In3GaTeSe2S (P2/m), +0.75% shear strain between [100] and [010]; M06-SX; calculated E_g^dir: 1.332 eV
LiBiO2 (P2_1/m, no. 11); PBEsol+D3(BJ); calculated E_g^dir: 2.342 eV
Cs2InBiBr6 (Fm-3m, no. 225), (001) plane strained biaxially by +1%; B3LYP; calculated E_g^dir: 1.930 eV
K2NaLaF6 (I4/m, no. 87), (001) plane strained biaxially by -1.5%; HSE; calculated E_g^dir: 8.386 eV; directional harmonic mean hole mass ⟨1/m_h*⟩⁻¹: 3.712 m₀
Sb2AsS2 (C2/m, no. 12); HSE06+D3; calculated E_g^dir: 0.825 eV
Pb3ZrTi2O9 (Pm, no. 6); HSE; calculated E_g^dir: 3.545 eV
C17H15NO4 (P1), -1% biaxial strain in the (001) plane; HSE06+D3(BJ); calculated E_g^dir: 3.386 eV
Mg2SnSiAs4 (I-4, no. 82), (100) plane strained biaxially by +2%; GLLB-SC; calculated E_g^dir: 1.923 eV
Ti3Si5C8 (P3m1, no. 156), (11-20) plane strained biaxially by +1%; HSE; calculated E_g^dir: 1.407 eV; strain energy per atom: 2.977 meV/atom; mean biaxial stress (tension positive): 4.364 GPa
C18H14O2Se2 (P-1, no. 2), P = 1 GPa; BEEF-vdW; calculated E_g^dir: 1.032 eV
SrB2PbS6 (R-3, no. 148); HSE; calculated E_g^dir: 1.147 eV
ordered In0.4Ga0.6Sb (Cm, no. 8); HSE12s; calculated E_g^dir: 0.534 eV; vs observed: In0.4Ga0.6Sb (alloy, F-43m): band gap 0.4 eV (polycrystal, 300 K, electrical and optical)
C10H12O8 (P-1, no. 2); r2SCAN+D3(BJ); calculated E_g^dir: 3.306 eV
PbTaNO2 (P4mm, no. 99), in the unit cell of CaTaNO2; HSE; calculated E_g^dir: 2.628 eV; directional harmonic mean hole mass ⟨1/m_h*⟩⁻¹: 0.324 m₀
CsSbN2 (Fd-3m, no. 227); HSE; calculated E_g^dir: 1.387 eV; median of the optical transition energies: 7.870 eV
Sr2Ge3Se8 (C2/m, no. 12), P = 4 GPa; r²SCAN (remark: doubtful: the gap is so narrow that the bands may be crossed or inverted); calculated E_g^dir: 0.117 eV
CdGaAlSe2TeS (P1), on the lattice of MgGaAlSe2TeS; GW (G0W0@r2SCAN); calculated E_g^dir: 2.739 eV
KBiZr2O6 (R3, no. 146); HSE12s; calculated E_g^dir: 5.165 eV
Ga2S3 (R-3m, no. 166), P = 1.5 GPa; HSE06+D3(BJ); calculated E_g^dir: 1.397 eV; vs observed: Ga2S3 (Cc) at ambient pressure: band gap 2.8 eV
CdGa2GeAs4 (I-42m, no. 121); HSE; calculated E_g^dir: 0.815 eV
SiC (P3m1, no. 156); mBJ; calculated E_g^dir: 3.877 eV; vs observed: SiC (cubic, F-43m): smallest direct gap 6.0 eV (300 K)
Mg4Mo3WN8 (Imm2, no. 44), (001) plane strained biaxially by -1%; GW (G0W0@r2SCAN); calculated E_g^dir: 2.139 eV
Sc5InN6 (P4/mmm, no. 123), (001) plane strained biaxially by -1%; HSEsol; calculated E_g^dir: 1.067 eV
K2SnI6 (Fm-3m, no. 225); r²SCAN; calculated E_g^dir: 0.302 eV
Ga2Te3 (I4_1md, no. 109), in the unit cell of Al2Te3; r2SCANh; calculated E_g^dir: 1.862 eV
ordered Cd0.25Hg0.75Te (Pmn2_1, no. 31), (001) plane strained biaxially by -2.25%; HSE; calculated E_g^dir: 0.318 eV
C14H30Cl2N4O8 (P1, no. 1); HSE06+D3(BJ); calculated E_g^dir: 6.190 eV
Sn2Ge3Se2Te3 (Imm2, no. 44), uniaxial strain ∥ [001]: -1.5%; r2SCANh; calculated E_g^dir: 0.449 eV
Zr3Pt4Sb4 (I-42m); r²SCAN; calculated E_g^dir: 1.614 eV
CaSnBi2O8 (Cmmm, no. 65); rMGGAC; calculated E_g^dir: 0.269 eV
FePSe (P2_1/c, no. 14); GGA-PBEsol; calculated E_g^dir: 0.606 eV
BeCdHgSe3 (P3m1, no. 156); mTASK; calculated E_g^dir: 1.467 eV